Simulation summary

formula & space group & theory & computed energy difference ΔE (absorption onset minus band gap) [eV] & optical absorption edge at 10 μm⁻¹ (direct transitions only) [eV] & α_direct at λ = 589 nm [per μm] & ideal solar cell efficiency η (thickness L = 0.5 μm, direct absorption) [%] \\
\hline
monoclinic BiRuS & No. 14 & r2SCAN shifted to the HSE06 gap & 0.05 & 1.23 & 40 & 30.4 \\